Computed values

At the r²SCAN level, Ge<sub>2</sub>ScGaTe<sub>5</sub> (P3m1) (remark: doubtful: it includes the strain energy of another functional's geometry) shows a ΔH<sub>mix</sub> relative to Ge<sub>2</sub>Ga<sub>2</sub>Te<sub>5</sub> (P-3m1) and Ge<sub>2</sub>Sc<sub>2</sub>Te<sub>5</sub> (P-3m1) of -3.010 meV per atom.